Simulation summary

TiTaNb5Ru7 in Amm2, No. 38, -2% uniaxial strain along [100] by GGA-PBE -> density of states N(E) averaged over approximately EF ± 0.4 eV 0.845 states/eV per atom, E_strained − E_unstrained 5.998 meV per atom, stress along the uniaxial loading direction (positive for tension) -5.990 GPa
PbBi in R-3m, No. 166 by LAK -> V/N 35.0 A^3/atom
NiAgCu2 in P2/m, No. 10 by EAM (force field) -> Voigt–Reuss–Hill shear modulus 22.67 GPa, VRH-averaged elastic modulus E 63.80 GPa, Poisson's ratio from the Hill-averaged bulk and shear moduli 0.407, longitudinal sound velocity vl (polycrystalline) 3.977 km/s, transverse acoustic velocity vT in polycrystalline form 1.575 km/s, Debye temperature from elastic constants 224.0 K
Si2GeN4 in P21/m, No. 11, +1.2% biaxial strain in the (100) plane by GFN1-xTB (tight binding) -> computed bandgap 3.50 eV